Simulation summary

- 4H-Ag [P63/mmc], +2% biaxial strain in the (0001) plane: r²SCAN-L density of states within about 0.2 eV of the Fermi level 0.278 states/eV per atom, mean Fermi velocity 13.68 10⁵ m/s, mean in-plane stress, positive in tension 2.938 GPa
- tetragonal HfRhPtMg [I-4m2]: PBEsol Poisson's ratio (Hill average) 0.339, longitudinal speed of sound in a polycrystal 4.457 km/s, transverse speed of sound in a polycrystal 2.200 km/s, elastic Debye temperature 291.3 K
- NaRhF6 [R-3], -2.4% biaxial strain in the (0001) plane, other dimensions held: r2SCAN mean distance to the nearest neighbour 1.915 Å, shortest distance from Rh to its first shell of neighbours 1.866 Å, longest distance from Rh to its first shell of neighbours 1.866 Å
- monoclinic RbSbO2 [C2/c]: PBEsol volume 20.7 Å³/atom
- KLi2Sb [Pmmn]: HSE06 electron effective mass 0.27 m_e
- In4Al2NSb2As3 [Pm]: HSE06 volume 26.0 Å³/atom
- monoclinic ordered In0.5Al0.5Cl3 [C2]: r²SCAN+D3(BJ) formation energy -1.64 eV/atom
- orthorhombic ordered BaSe0.25Te0.75 [Cmmm]: mBEEF formation energy -2.13 eV/atom
- Zn3S2Se [Imm2]: vdW-DF3-opt1 volume 20.2 Å³/atom
- tetragonal LaW2SiGeC [P4mm]: r2SCAN density of states within about 0.4 eV of the Fermi level 0.389 states/eV per atom, highest zone-centre vibration of the computed cell 732.2 cm⁻¹, energy of mixing from LaW2Si2C and LaW2Ge2C in the P4/mmm structure -7.653 meV/atom
- monoclinic GaAl2BSb4 [Pm]: r2SCAN electron effective mass 0.21 m_e
- orthorhombic Be2Cd3SSe4 [Imm2]: PBEsol electron effective mass 0.15 m_e
- monoclinic NaGaAs [C2/m], under an applied pressure of 3 GPa: PET-MAD-S 1.6 (machine-learned potential) volume 21.5 Å³/atom
- cubic HfRuFe4 [F-43m]: MACE-MPA-0 (machine-learned potential) lowest optical phonon at the zone centre (negative if imaginary) 95.43 cm⁻¹
- tetragonal Si2CGe [P-4m2]: PET-OMat-S (machine-learned potential) lowest optical phonon at the zone centre (negative if imaginary) 86.70 cm⁻¹
- triclinic ordered ZnGePSb0.5As0.5 [P1], +2.4% biaxial strain parallel to (001): MACE-MPA-0+D3(BJ) (machine-learned potential) lowest optical phonon at the zone centre (negative if imaginary) 67.52 cm⁻¹